Calculated properties

Crystal & Space group & System & Functional & Remark & Substitution energy [eV] \\
\hline
triclinic FeAsO$_4$ & P$\bar{1}$ & Mn atom occupying a Fe lattice site (MnFe), sublattice concentration 1/10 & r2SCAN & - & -0.86 \\
A15 Nb$_3$Au & - & Ca atom occupying a Nb lattice site (CaNb), sublattice concentration 1/24 & r2SCAN & - & 1.21 \\
cubic ZrIn$_6$ & Fm$\bar{3}$m & Ag atom occupying an In lattice site (AgIn), sublattice concentration 1/24 & r2SCAN & - & -0.31 \\
triclinic ZrCu$_2$Zn$_{10}$ & P$\bar{1}$ & Cd atom occupying a Zn lattice site (CdZn) (10-fold site), sublattice concentration 1/20 & r2SCAN+SOC & doubtful: it includes the strain energy of another functional's geometry & 0.82 \\
hexagonal Ti$_2$Sn & P6$_3$/mmc & Ag atom occupying a Sn lattice site (AgSn), sublattice concentration 1/12 & r2SCAN & doubtful & 1.63 \\
tetragonal Sc$_2$ZnGa & P4/mmm & In atom occupying a Ga lattice site (InGa), sublattice concentration 1/8 & r2SCAN+SOC & doubtful: it includes the strain energy of another functional's geometry & 0.41 \\
RhGa4Al & I4/mcm & Si substituting for Al, 1 in 4 & PBEsol & - & 0.35 \\
antiperovskite Ni$_3$InN & - & Al atom occupying an In lattice site (AlIn), sublattice concentration 1/8 & PET-OMat-S (machine-learned potential) & - & -0.74 \\
triclinic Si$_3$C$_2$Ge & P1 & P atom occupying a Si lattice site (PSi) (site 1 of 6), sublattice concentration 1/12 & vdW-DF2 & doubtful: it includes the strain energy of another functional's geometry & 1.61 \\
Sc4Ir2PdZn & R-3m & Ga substituting for Zn, 1 in 4 & PBEsol & - & -0.26 \\
monoclinic Mg$_3$Cd$_5$Te$_8$ & Pm & As atom occupying a Te lattice site (AsTe) (site 4 of 8), sublattice concentration 1/16 & PBEsol & - & 1.67 \\
cubic Fe$_{13}$Ge$_3$ & Pm$\bar{3}$m & Sb atom occupying a Ge lattice site (SbGe), sublattice concentration 1/6 & PBEsol & - & 0.99 \\
cubic AlF$_3$ & - & Ge atom occupying an Al lattice site (GeAl), sublattice concentration 1/16 & PET-OMat-S+D3(BJ) (machine-learned potential) & - & 6.85 \\
cubic IrSn$_2$ & Fm$\bar{3}$m & Co atom occupying an Ir lattice site (CoIr), sublattice concentration 1/8 & r2SCAN & - & 1.11 \\
Zn3SbI3 & Pm & As substituting for Sb, 1 in 4 & r2SCAN+SOC & doubtful: it includes the strain energy of another functional's geometry & -0.50 \\
r-TiAl$_2$ & - & Sb atom occupying a Ti lattice site (SbTi), sublattice concentration 1/8 & optB88-vdW & doubtful: it includes the strain energy of another functional's geometry & 2.96 \\